the fcc Cu(111) / bcc W(110) junction (listed from the bottom up, matched at 10:8 surface cells, strained by up to 1.2%, each crystal's close-packed rows turned from the last one's by 6°) was studied in LAK + Landauer transport (remark: the same calculation in r2SCAN missed its lab check; an idealized interface), where its specific resistance equals 3.79 fΩ m², its ⟨R⟩ for electrons impinging from the bottom Cu lead equals 81.8 %, its average reflection probability R for electrons incident from the upper W side equals 71.6 % and its Landauer–Büttiker conductance per unit area equals 0.2022 ×10¹⁵ S/m². the asymmetric 21.8° grain boundary (1 -5 3)/(1 -17 5) (Σ21) in CsCl-type IrAl was studied in r2SCAN + Landauer transport (remark: this method missed its lab check on pure metals' clean boundaries; may not be converged), where its specific resistance equals 6.32 fΩ m², its 1 − T̄ for electrons incident from the (1 $\bar{5}$ 3) grain (T̄ = mean transmission probability) equals 66.2 %, its 1 − T̄ for electrons incident from the (1 $\bar{1}$7 5) grain (T̄ = mean transmission probability) equals 66.8 % and its Landauer–Büttiker conductance per unit area equals 0.1053 ×10¹⁵ S/m². Within r2SCAN + Landauer transport, the asymmetric 61.9° grain boundary (1 -5 5)/(-7 -1 1) (Σ17) in fcc Ir (remark: this method missed its lab check) is found to have a specific resistance of 0.484 fΩ m², a 1 − T̄ for electrons incident from the (1 $\bar{5}$ 5) grain (T̄ = mean transmission probability) of 49.2 %, a 1 − T̄ for electrons incident from the ($\bar{7}$ $\bar{1}$ 1) grain (T̄ = mean transmission probability) of 49.9 % and a Landauer–Büttiker conductance per unit area of 1.024 ×10¹⁵ S/m². Within r2SCAN + Landauer transport, the Cu-Cu contact between fcc (001) faces with interfacial N at 7 at/nm² (listed from the bottom up, close-packed rows parallel) (remark: this method missed its lab check on sharp joins of pure metals; an idealized interface) is found to have a specific resistance of 1.15 fΩ m², an electron reflection coefficient R (mean) of 56.1 % and a Landauer–Büttiker conductance per unit area of 0.4880 ×10¹⁵ S/m². the Ta-terminated rock-salt TaN(111) / C54 TiSi2(001) junction (listed from the bottom up, matched at 7:3 surface cells, strained by up to 0.3%, each crystal's close-packed rows turned from the last one's by 18°, with a the shortest axis and c the longest) was studied in LAK + Landauer transport (remark: the same calculation in r2SCAN missed its lab check on sharp joins of pure metals; an idealized interface), where its specific resistance equals 2.48 fΩ m², its average interface reflection coefficient for electrons coming from the TaN below equals 83.9 %, its R̄ for electrons incident from the upper TiSi$_2$ equals 50.3 % and its Landauer–Büttiker conductance per unit area equals 0.2708 ×10¹⁵ S/m². Within LAK + Landauer transport, the [1$\bar{1}$0] asymmetric tilt boundary Σ3(774)/(558) in BCC Ta (remark: the same calculation in r2SCAN missed its lab check; may depend on the cell's size) is found to have a specific resistance of 1.22 fΩ m², an electron reflection coefficient R (mean) of 66.6 % and a Landauer–Büttiker conductance per unit area of 0.5461 ×10¹⁵ S/m². Within PBEsol + Landauer transport, the Σ5 (001) twist grain boundary in fluorite CoSi2 (remark: the same calculation in r2SCAN missed its lab check on pure metals' clean boundaries; a lower structure may exist) is found to have a specific resistance of 1.89 fΩ m², an electron reflection coefficient R (mean) of 60.3 % and a Landauer–Büttiker conductance per unit area of 0.3193 ×10¹⁵ S/m². the asymmetric 44.4° grain boundary (1 -11 5)/(-1 -1 1) (Σ21) in fcc Al was studied in PBEsol + Landauer transport (remark: the same calculation in r2SCAN missed its lab check), where its specific resistance equals 0.307 fΩ m², its 1 − T̄ for electrons incident from the (1 $\bar{1}$1 5) grain (T̄ = mean transmission probability) equals 31.9 %, its 1 − T̄ for electrons incident from the ($\bar{1}$ $\bar{1}$ 1) grain (T̄ = mean transmission probability) equals 30.7 % and its Landauer–Büttiker conductance per unit area equals 1.022 ×10¹⁵ S/m². Within r2SCAN + Landauer transport, the fcc Cu(111) / Lu-terminated CrB-type LuSi(010) junction (listed from the bottom up, matched at 6:2 surface cells, strained by up to 3%, close-packed rows parallel) (remark: this method missed its lab check on sharp joins of pure metals; an idealized interface) is found to have a specific resistance of 3.06 fΩ m², a ⟨R⟩ for electrons impinging from the bottom Cu lead of 82.8 %, a R̄ for electrons incident from the upper LuSi of 35.3 % and a Landauer–Büttiker conductance per unit area of 0.1928 ×10¹⁵ S/m². the (1 2 0)/($\bar{1}$ 5 0) asymmetric boundary (θ = 60°) in the C54 phase of TiSi$_2$ (with a the shortest axis and c the longest) was studied in PBEsol + Landauer transport (remark: the same calculation in r2SCAN missed its lab check on pure metals' clean boundaries), where its specific resistance equals 1.96 fΩ m², its 1 − T̄ for electrons incident from the (1 2 0) grain (T̄ = mean transmission probability) equals 55.6 %, its 1 − T̄ for electrons incident from the ($\bar{1}$ 5 0) grain (T̄ = mean transmission probability) equals 54.1 % and its Landauer–Büttiker conductance per unit area equals 0.2800 ×10¹⁵ S/m². Within r2SCAN + Landauer transport, the Σ3 (110) twist grain boundary in rock-salt TiN (remark: this method missed its lab check on pure metals' clean boundaries; may not be converged) is found to have a specific resistance of 2.80 fΩ m², an electron reflection coefficient R (mean) of 77.9 % and a Landauer–Büttiker conductance per unit area of 0.2785 ×10¹⁵ S/m². the (21-34) twin boundary in WC-type WC was studied in PBEsol + Landauer transport (remark: the same calculation in r2SCAN missed its lab check on pure metals' clean boundaries), where its specific resistance equals 8.38 fΩ m², its electron reflection coefficient R (mean) equals 71.2 % and its Landauer–Büttiker conductance per unit area equals 0.08496 ×10¹⁵ S/m². the Rh(111)/PtSi(010) interface (fcc/MnP structure) (listed from the bottom up, matched at 16:3 surface cells, strained by up to 2.2%, each crystal's close-packed rows turned from the last one's by 8°) was studied in PBEsol + Landauer transport (remark: the same calculation in r2SCAN missed its lab check on sharp joins of pure metals; an idealized interface), where its specific resistance equals 1.72 fΩ m², its ⟨R⟩ for electrons impinging from the bottom Rh lead equals 85.4 %, its R̄ for electrons incident from the upper PtSi equals 24.5 % and its Landauer–Büttiker conductance per unit area equals 0.3188 ×10¹⁵ S/m². Within r2SCAN + Landauer transport, the asymmetric 43.2° grain boundary (5 -8 4)/(-10 -2 1) (Σ35) in bcc W (remark: this method missed its lab check) is found to have a specific resistance of 1.49 fΩ m², a 1 − T̄ for electrons incident from the (5 $\bar{8}$ 4) grain (T̄ = mean transmission probability) of 54.9 %, a 1 − T̄ for electrons incident from the ($\bar{1}$0 $\bar{2}$ 1) grain (T̄ = mean transmission probability) of 57.2 % and a Landauer–Büttiker conductance per unit area of 0.3763 ×10¹⁵ S/m². the hcp Ru(0001) / 7.1 C atoms per nm² / fcc Rh(111) junction (listed from the bottom up, strained by up to 0.3%, close-packed rows parallel) was studied in LAK + Landauer transport (remark: the same calculation in r2SCAN missed its lab check on sharp joins of pure metals; an idealized interface; a lower structure may exist), where its specific resistance equals 0.538 fΩ m², its ⟨R⟩ for electrons impinging from the bottom Ru lead equals 45.0 %, its average reflection probability R for electrons incident from the upper Rh side equals 57.1 % and its Landauer–Büttiker conductance per unit area equals 0.9488 ×10¹⁵ S/m². Within PBEsol + Landauer transport, the Σ33 (225)[1-10] symmetric tilt grain boundary in CsCl-type RuAl (remark: the same calculation in r2SCAN missed its lab check on pure metals' clean boundaries; a lower structure may exist) is found to have a specific resistance of 1.85 fΩ m², an electron reflection coefficient R (mean) of 71.4 % and a Landauer–Büttiker conductance per unit area of 0.3870 ×10¹⁵ S/m².